| crystal | space group | theory | remark | magnetization M [Bohr magnetons per atom] |
|---|---|---|---|---|
| Zr₇C₆ | R3̄m, #166 | r²SCAN | the magnetic order is undecided | 0.00 |
| Ir3PtGaGe3 | Pm | r²SCAN | - | 0.00 |
| TiCo₄Ni₅ | Cmmm, #65 | r²SCAN | the magnetic order is undecided | 0.91 |
| GaSi23 | Pm-3n | r²SCAN | - | 0.00 |
| BeZrF₆ | Pnma, #62 | GGA-PBEsol | - | 0.00 |
| Mg6Cr2RhV9O24 | P-1 | r2SCAN+U | - | 0.29 |
| MgPd₂In₂ | P3̄m1, #164 | r²SCAN | - | 0.00 |
| rock-salt titanium mononitride | Fm3̄m, #225 | LDA | - | 0.00 |
| beryllium silicon nitride | P2₁2₁2₁, #19 | HSE06 | - | 0.00 |
| MgCdZn₂Se₄ | I4̄, #82 | r²SCAN | - | 0.00 |
| PdCu₃ | P4/nmm, #129 | r²SCAN | - | 0.00 |
| YGeSb2 | Cmcm | r²SCAN | - | 0.00 |
| Sc₃C₂ | C2/m, #12 | r²SCAN | the magnetic order is undecided | 0.19 |
| Sc3Mg2Mo6In4C6 | P-3c1 | r²SCAN | - | 0.00 |
| KBiTeS | P2₁/m, #11 | r2SCAN+rVV10 | - | 0.00 |
| SnSi2S5 | P41212 | r2SCAN+rVV10 | - | 0.00 |
| Gd₂MgGeO₆ | P2₁/c, #14 | r²SCAN | - | 0.00 |
| TiTa₄Si₂Sb | I4/mcm, #140 | r²SCAN | - | 0.00 |
| Al₆Zr₂₀N₁₅ | Amm2, #38 | GGA-PBEsol | - | 0.00 |
| BiCuSI₂ | P3m1, #156 | r2SCAN+rVV10 | - | 0.00 |
| InSeS | P2₁/c, #14 | r2SCAN+rVV10 | - | 0.00 |
| DyZnAsO | P4/nmm, #129 | HSE06 | 4f moments left out | 0.00 |
| Mo₄CrAs₄ | I4/m, #87 | GGA-PBEsol | - | 0.00 |
| Ba₁₆Sr₇HgU₈O₄₈ | I4/mmm, #139 | HSE06 | - | 0.00 |